monoclinic ZrAl6 (space group C2/m, monoclinic), in the unit cell of TiAl6 by r²SCAN → near-Fermi-level density of states (DOS, window half-width ≈ 0.2 eV) 0.559 states/eV per atom
orthorhombic TaWMo4CoIr (space group Pmm2, orthorhombic) by r²SCAN → near-Fermi-level density of states (DOS, window half-width ≈ 0.2 eV) 0.974 states/eV per atom, spin polarisation in the vicinity of the Fermi level -2.66 %, largest on-site spin moment 1.762 μ_B
orthorhombic NdRu2CP (space group Cmcm, orthorhombic) by OFR2 → near-Fermi-level density of states (DOS, window half-width ≈ 0.2 eV) 0.668 states/eV per atom, spin polarisation in the vicinity of the Fermi level 44.38 %, largest on-site spin moment 2.326 μ_B
orthorhombic ordered Hf0.25Ti0.75C (space group Pmmm, orthorhombic) by LDA → near-Fermi-level density of states (DOS, window half-width ≈ 0.2 eV) 0.291 states/eV per atom
rhombohedral Ti3Co4Cu (space group R-3m, rhombohedral) by HSE06 → near-Fermi-level density of states (DOS, window half-width ≈ 0.2 eV) 0.366 states/eV per atom, G_H 65.35 GPa, Hill Young's modulus E_H 177.2 GPa, elastic tensor component C11 341.9 GPa, elastic tensor component C12 154.4 GPa, elastic tensor component C13 128.3 GPa
monoclinic TiSnSSe3 (space group Cm, monoclinic), biaxial ε_∥ = -1%, (100) plane by r²SCAN → near-Fermi-level density of states (DOS, window half-width ≈ 0.2 eV) 0.216 states/eV per atom
rhombohedral Eu2PBr (space group R-3m, rhombohedral), +1% [11-20] uniaxial strain by r²SCAN (remark: doubtful: the average over energy may be far from the value at the Fermi level itself, and can even change the other way) → near-Fermi-level density of states (DOS, window half-width ≈ 0.2 eV) 1.896 states/eV per atom
hexagonal Ti2GaN (space group P63/mmc, hexagonal), +0.8% [1-100] uniaxial strain by HISS+SOC → near-Fermi-level density of states (DOS, window half-width ≈ 0.2 eV) 0.321 states/eV per atom
tetragonal MoNi2Ga (space group P4/mmm, tetragonal) by LDA+SOC → near-Fermi-level density of states (DOS, window half-width ≈ 0.2 eV) 0.812 states/eV per atom, mean Fermi speed 3.755 10⁵ m/s
Cs4NiO4 (space group C2/m) by PBEsol → near-Fermi-level density of states (DOS, window half-width ≈ 0.2 eV) 0.845 states/eV per atom, spin polarisation in the vicinity of the Fermi level -99.58 %, largest on-site spin moment 0.865 μ_B
orthorhombic Ru4Cu3Ag2 (space group Imm2, orthorhombic), under 8 GPa by r²SCAN → near-Fermi-level density of states (DOS, window half-width ≈ 0.2 eV) 0.857 states/eV per atom
BaMgCu (space group P4/nmm) by LDA → near-Fermi-level density of states (DOS, window half-width ≈ 0.2 eV) 0.769 states/eV per atom
ScTiCu4Ga2 (space group P4/mmm) by LDA → near-Fermi-level density of states (DOS, window half-width ≈ 0.2 eV) 0.694 states/eV per atom, spin polarisation in the vicinity of the Fermi level 10.45 %, largest on-site spin moment 0.184 μ_B
cubic YFeNi4 (space group F-43m, cubic) by r2SCAN+rVV10 → near-Fermi-level density of states (DOS, window half-width ≈ 0.2 eV) 0.889 states/eV per atom, spin polarisation in the vicinity of the Fermi level -75.88 %, largest on-site spin moment 3.313 μ_B
hexagonal ErAgIn (space group P-62m, hexagonal) by WC → near-Fermi-level density of states (DOS, window half-width ≈ 0.2 eV) 6.194 states/eV per atom, spin polarisation in the vicinity of the Fermi level -88.48 %, largest on-site spin moment 2.457 μ_B
orthorhombic Zr2Zn3Al3 (space group Pmmm, orthorhombic), biaxial ε_∥ = +0.75%, (100) plane by PBEsol → near-Fermi-level density of states (DOS, window half-width ≈ 0.2 eV) 0.298 states/eV per atom, total energy per atom referenced to zero strain 1.182 meV per atom, average in-plane stress (tensile positive) 1.659 GPa
cubic AsCu3 (space group Pm-3m, cubic) by HSE06 → near-Fermi-level density of states (DOS, window half-width ≈ 0.2 eV) 0.221 states/eV per atom
rhombohedral Au6In (space group R-3, rhombohedral), under 5 GPa by AM05 → near-Fermi-level density of states (DOS, window half-width ≈ 0.2 eV) 0.317 states/eV per atom
orthorhombic FeRhNi4 (space group Amm2, orthorhombic), biaxial ε_∥ = -1%, (001) plane by r²SCAN → near-Fermi-level density of states (DOS, window half-width ≈ 0.2 eV) 0.738 states/eV per atom, spin polarisation in the vicinity of the Fermi level -68.66 %, largest on-site spin moment 3.083 μ_B
tetragonal Y4AlBi5 (space group I4/m, tetragonal), in the unit cell of Y4AlSb5 by BEEF-vdW → near-Fermi-level density of states (DOS, window half-width ≈ 0.2 eV) 0.389 states/eV per atom
monoclinic Co3Ag2Cu2 (space group C2/m, monoclinic) by HSE06 → near-Fermi-level density of states (DOS, window half-width ≈ 0.2 eV) 0.287 states/eV per atom, spin polarisation in the vicinity of the Fermi level -23.74 %, largest on-site spin moment 2.240 μ_B
Cu5In4 (space group I4/mmm) by PBEsol → near-Fermi-level density of states (DOS, window half-width ≈ 0.2 eV) 0.351 states/eV per atom
NbSi2O6 (space group P-31m) by PBEsol → near-Fermi-level density of states (DOS, window half-width ≈ 0.2 eV) 0.574 states/eV per atom
orthorhombic V5Ir (space group Cmmm, orthorhombic), under 8 GPa by r²SCAN → near-Fermi-level density of states (DOS, window half-width ≈ 0.2 eV) 0.706 states/eV per atom
monoclinic La3Cu2Zn4 (space group C2/m, monoclinic), under +3.6% shear between [100] and [010] by r2SCAN+D3(BJ)-ATM → near-Fermi-level density of states (DOS, window half-width ≈ 0.2 eV) 0.761 states/eV per atom, total energy per atom referenced to zero strain 1.787 meV per atom, shearing stress 0.736 GPa
orthorhombic Co2Pd2Si (space group Cmmm, orthorhombic) by PBEsol → near-Fermi-level density of states (DOS, window half-width ≈ 0.2 eV) 1.345 states/eV per atom, spin polarisation in the vicinity of the Fermi level -67.91 %, largest on-site spin moment 1.272 μ_B
rhombohedral Sr3BiO6 (space group R-3, rhombohedral) by OFR2 (remark: doubtful: the average over energy may be far from the value at the Fermi level itself, and can even change the other way) → near-Fermi-level density of states (DOS, window half-width ≈ 0.2 eV) 1.221 states/eV per atom
cubic CdNbF6 (space group Fm-3m, cubic) by r²SCAN (remark: doubtful: the average over energy may be far from the value at the Fermi level itself, and can even change the other way) → near-Fermi-level density of states (DOS, window half-width ≈ 0.2 eV) 1.963 states/eV per atom
trigonal Y3PtLi2 (space group P-3m1, trigonal) by WC → near-Fermi-level density of states (DOS, window half-width ≈ 0.2 eV) 0.626 states/eV per atom
tetragonal Sc2Rh4CdAl (space group P4/mmm, tetragonal) by HSE06 → near-Fermi-level density of states (DOS, window half-width ≈ 0.2 eV) 0.252 states/eV per atom
tetragonal ZrPd2In (space group P4/mmm, tetragonal) by r²SCAN → near-Fermi-level density of states (DOS, window half-width ≈ 0.2 eV) 0.554 states/eV per atom, mean Fermi speed 3.968 10⁵ m/s, G_H 32.93 GPa, Hill Young's modulus E_H 90.53 GPa, elastic tensor component C11 156.2 GPa, elastic tensor component C12 118.9 GPa
tetragonal MnCo2Ni (space group I-4m2, tetragonal) by HSE12 → near-Fermi-level density of states (DOS, window half-width ≈ 0.2 eV) 0.306 states/eV per atom, spin polarisation in the vicinity of the Fermi level -38.14 %, largest on-site spin moment 3.677 μ_B